- C<sub>3</sub>Mo<sub>2</sub>Nb [P-62c]: GGA-PBEsol isotropic aggregate V<sub>P</sub> 8.518 km/s, v<sub>t</sub> (polycrystal) 4.902 km/s, elastic-constant Debye temperature T<sub>D</sub> 739.6 K
- AsRhTi [F-43m]: PET-OMAD-S (machine-learned potential) isotropic aggregate V<sub>P</sub> 5.741 km/s, v<sub>t</sub> (polycrystal) 2.723 km/s, elastic-constant Debye temperature T<sub>D</sub> 358.1 K
- zincblende magnesium selenide: WC isotropic aggregate V<sub>P</sub> 4.537 km/s, v<sub>t</sub> (polycrystal) 2.119 km/s, elastic-constant Debye temperature T<sub>D</sub> 239.2 K
- PtTa<sub>3</sub> [Pm-3n]: GGA-PBEsol isotropic aggregate V<sub>P</sub> 4.578 km/s, v<sub>t</sub> (polycrystal) 2.366 km/s, elastic-constant Debye temperature T<sub>D</sub> 307.1 K
- Cr<sub>3</sub>CsRb<sub>2</sub>Se<sub>6</sub> [Cm]: GGA-PBEsol isotropic aggregate V<sub>P</sub> 4.011 km/s, v<sub>t</sub> (polycrystal) 2.286 km/s, elastic-constant Debye temperature T<sub>D</sub> 261.1 K
- ordered WSnTe<sub>0.5</sub>S<sub>3.5</sub> [P1]: rVV10 isotropic aggregate V<sub>P</sub> 2.928 km/s, v<sub>t</sub> (polycrystal) 1.511 km/s, elastic-constant Debye temperature T<sub>D</sub> 176.4 K
- Co<sub>4</sub>Ge<sub>4</sub>NbZr<sub>2</sub> [Imm2]: GGA-PBEsol isotropic aggregate V<sub>P</sub> 6.118 km/s, v<sub>t</sub> (polycrystal) 3.358 km/s, elastic-constant Debye temperature T<sub>D</sub> 460.4 K
- TaTiW<sub>2</sub> [F-43m]: MACE-MPA-0 (machine-learned potential) isotropic aggregate V<sub>P</sub> 4.650 km/s, v<sub>t</sub> (polycrystal) 2.168 km/s, elastic-constant Debye temperature T<sub>D</sub> 284.7 K
- ordered LaPd<sub>2</sub>Zn<sub>1.5</sub>Hg<sub>0.5</sub> [C222]: GGA-PBEsol isotropic aggregate V<sub>P</sub> 3.558 km/s, v<sub>t</sub> (polycrystal) 1.310 km/s, elastic-constant Debye temperature T<sub>D</sub> 164.6 K
- Al<sub>2</sub>Ga<sub>8</sub>IrRh [I422]: GGA-PBEsol isotropic aggregate V<sub>P</sub> 4.437 km/s, v<sub>t</sub> (polycrystal) 2.076 km/s, elastic-constant Debye temperature T<sub>D</sub> 274.4 K
- Br<sub>3</sub>Ca<sub>3</sub>P [Pm-3m]: HSE isotropic aggregate V<sub>P</sub> 4.777 km/s, v<sub>t</sub> (polycrystal) 2.833 km/s, elastic-constant Debye temperature T<sub>D</sub> 303.7 K
- Ru<sub>3</sub>V [Pm-3m]: PET-OMat-S (machine-learned potential) isotropic aggregate V<sub>P</sub> 6.268 km/s, v<sub>t</sub> (polycrystal) 3.365 km/s, elastic-constant Debye temperature T<sub>D</sub> 467.3 K
- Na6TeSeH2 [Fm-3m]: PBEsol+D3(BJ) isotropic aggregate V<sub>P</sub> 4.537 km/s, v<sub>t</sub> (polycrystal) 2.805 km/s, elastic-constant Debye temperature T<sub>D</sub> 349.6 K
- ordered YAgSTe<sub>0.5</sub>Se<sub>0.5</sub> [P1]: GGA-PBEsol isotropic aggregate V<sub>P</sub> 4.092 km/s, v<sub>t</sub> (polycrystal) 2.170 km/s, elastic-constant Debye temperature T<sub>D</sub> 252.7 K
- ordered LaZnSi<sub>0.25</sub>Ge<sub>0.75</sub> [Imm2]: GGA-PBEsol isotropic aggregate V<sub>P</sub> 4.898 km/s, v<sub>t</sub> (polycrystal) 2.974 km/s, elastic-constant Debye temperature T<sub>D</sub> 348.2 K
- Lu<sub>2</sub>Mg<sub>3</sub>N<sub>3</sub>O<sub>3</sub>Sc [C2/m]: GGA-PBEsol isotropic aggregate V<sub>P</sub> 7.150 km/s, v<sub>t</sub> (polycrystal) 4.411 km/s, elastic-constant Debye temperature T<sub>D</sub> 645.2 K
- rock-salt InAs [Fm-3m]: MACE-MPA-0 (machine-learned potential) isotropic aggregate V<sub>P</sub> 3.837 km/s, v<sub>t</sub> (polycrystal) 1.998 km/s, elastic-constant Debye temperature T<sub>D</sub> 232.7 K; vs experimental value: InAs (F-43m): longitudinal speed of sound 4.28 km/s, transverse speed of sound 2.35 km/s; InAs (sphalerite, F-43m): Debye temperature 262 K (0 K)
- ordered Mn<sub>2</sub>Ga<sub>0.5</sub>Al<sub>2.5</sub> [C2/m]: GGA-PBEsol isotropic aggregate V<sub>P</sub> 6.551 km/s, v<sub>t</sub> (polycrystal) 3.812 km/s, elastic-constant Debye temperature T<sub>D</sub> 520.6 K
- MgFeRhPt [F-43m]: PET-OMat-S (machine-learned potential) isotropic aggregate V<sub>P</sub> 4.649 km/s, v<sub>t</sub> (polycrystal) 2.358 km/s, elastic-constant Debye temperature T<sub>D</sub> 322.4 K
- L21 Fe<sub>2</sub>SiTi: GGA-PBEsol isotropic aggregate V<sub>P</sub> 8.129 km/s, v<sub>t</sub> (polycrystal) 4.762 km/s, elastic-constant Debye temperature T<sub>D</sub> 703.9 K
- Al<sub>2</sub>AsGa<sub>4</sub>Sb<sub>5</sub> [C2]: GGA-PBEsol isotropic aggregate V<sub>P</sub> 4.381 km/s, v<sub>t</sub> (polycrystal) 2.507 km/s, elastic-constant Debye temperature T<sub>D</sub> 274.3 K
- PbPt<sub>6</sub>Sb<sub>3</sub>Zn<sub>2</sub> [Pm]: GGA-PBEsol isotropic aggregate V<sub>P</sub> 3.659 km/s, v<sub>t</sub> (polycrystal) 1.703 km/s, elastic-constant Debye temperature T<sub>D</sub> 213.3 K
- KTaO3 [Pm-3m]: LDA isotropic aggregate V<sub>P</sub> 7.526 km/s, v<sub>t</sub> (polycrystal) 4.388 km/s, elastic-constant Debye temperature T<sub>D</sub> 627.7 K; vs experimental value: Debye temperature 594 K (cubic perovskite, from elastic constants)
- FRb<sub>3</sub>S [Pm-3m]: PET-MAD-S 1.6+D3(BJ) (machine-learned potential) isotropic aggregate V<sub>P</sub> 3.474 km/s, v<sub>t</sub> (polycrystal) 1.888 km/s, elastic-constant Debye temperature T<sub>D</sub> 203.9 K